Simulation summary

gas-phase oxidative addition Rh(Me-amd)(CO) + Si2H6 → Rh(Me-amd)(SiH3)2(CO), Me-amd: N,N'-dimethylacetamidinate
functional: r2SCAN-D4//ωB97X-D3(BJ)
remark: the same calculation in ωB97M-V missed its lab check on transition metals' reaction enthalpies; the bond is only partly broken in the product
reaction enthalpy at 298 K: -227.2 kJ/mol

gas-phase reaction Sc(NiPr2)3 → Sc(NHiPr)(NiPr2)2 + propene
functional: r2SCAN-D4//PBE0-D3(BJ)
remark: not checked against measurements
reaction enthalpy at 298 K: 66.6 kJ/mol